DFT results

* free-standing (001) slab of polar orthorhombic (Pca21) HfO<sub>2</sub> with 6 cation layers, bulk polarization along c, 1×2 supercell (52 Å²) containing 2 In in place of Hf in the central layers and 1 O vacancy, with 2 OH⁻ bound to the positive termination and as many H⁺ to the negative: one-shot HSE06 on r²SCAN+rVV10 orbitals and geometries (remark: not checked against measurements) solution energy (taking up bixbyite In2O3 and giving off monoclinic HfO2) 0.075 eV per In